{"compound": "Cl-passivated 2×1 Si(100) surface with each dimer atom capped by a single Cl", "system": "one impact of a neutral 25 eV Xe atom, incident along the surface normal, aim point 0.1 Å from the topmost Si, trajectory 0.75 Å from Cl (1.9 Å above the top) and 0.10 Å from a top Si, T = 0 K", "method": "RPBE on r²SCAN geometries", "remark": "not checked against measurements; one trajectory, not a mean", "lasting energy change (of the relaxed slab and whatever left it, at rest, over the untouched slab and the free projectile) [eV]": 5.02}